Simulation summary

Compound, Symmetry, System, Functional, Remark, Result
LiCuF2, "P4/mmm, No. 123", -, optB88-vdW, doubtful: it relaxed to a cell whose proportions differ from the given one's by over 8%, N(E) within ~0.2 eV of EF 0.253 states/eV per atom; mean Fermi velocity ⟨vF⟩ 1.940 10⁵ m/s
palladium bromide (PdBr2), -, atomically thin sheet, PBEsol, -, N(E) within ~0.2 eV of EF 2.050 states/eV per atom
SrPd2P2, "I4/mmm, No. 139", -, rev-vdW-DF2, -, N(E) within ~0.2 eV of EF 0.383 states/eV per atom
HfSnS2Se2, -, "atomically thin sheet, +3% biaxial strain in its plane", LDA, -, N(E) within ~0.2 eV of EF 0.178 states/eV per atom; ΔE vs. the undeformed cell 16.78 meV/atom; mean in-plane 2D stress (positive = tensile) 2.124 N/m